* AuCoSi2 (space group Pmn2_1), (100) facet, film thickness 5.2 Å: GGA-PBEsol E_vac − EF 4.6 eV
* Zn12Sc (space group C2/m), neutral H_i defect, 26-atom simulation cell: rev-vdW-DF2 density of electronic states g(E) within roughly 0.4 eV on either side of the Fermi level 0.217 states/eV per atom
* Sc2YN3 (space group Cmcm), (001) facet, film thickness 7.0 Å: r²SCAN calculated energy band gap 0.8 eV
* Ga2Cs2Te3S (space group P1): GGA-PBE mean atomic volume 42 Å³/atom
* PdLi2H4 (space group I4/mmm), (101) facet, film thickness 14.7 Å: SCAN (remark: doubtful: it includes the strain energy of another functional's geometry) surface energy per unit area 0.3 J m⁻²
* HfC (space group I4/mmm), S_C defect, +0.5% biaxial strain in the (001) plane, 1/16 doping: GGA-PBEsol (remark: doubtful) ΔE_sub -0.9 eV
* wurtzite MgTe (space group P6_3mc), Sb_Te defect, substituted fraction x = 1/18: GGA-PBEsol ΔE_sub 2.4 eV
* ordered Mg0.5Zn0.5O (space group R-3m), (11-20) facet, film thickness 4.6 Å: HSE E_vac − E_VBM 5.3 eV
* Mo2WNb (space group Cmmm), (010) facet, film thickness 9.0 Å: GGA-PBE density of electronic states g(E) within roughly 0.2 eV on either side of the Fermi level 0.756 states/eV per atom
* SnHfSr2O6 (space group I4/m): DFT-LDA mean atomic volume 13 Å³/atom
* YInScN3 (space group P-3m1), C_N defect (next to 6 In), 5.56% C substitution: HSE (remark: doubtful: a missing or small moment may come from starting with too little spin, or none) calculated widest DOS gap near the Fermi level EF 1.174 eV, calculated electronic gap between occupied and empty levels 0.000 eV, total spin moment per cell 0.000 Bohr magnetons, maximum spin magnetic moment on a single atom 0.000 Bohr magnetons
* BiPd6Sb3Se4 (space group Cm): PET-OMAD-S (machine-learned potential) G_VRH 16.30 GPa, modulus of elasticity (Hill average) 45.36 GPa, max. Γ phonon freq. (computed cell) 233.1 cm⁻¹, formation energy referenced to the C2/m phases of Pd3Bi2Se2 and Pd3Sb2Se2 -9.143 meV atom⁻¹, Poisson's ratio (Voigt–Reuss–Hill average) 0.392, polycrystalline longitudinal sound velocity 3.211 km/s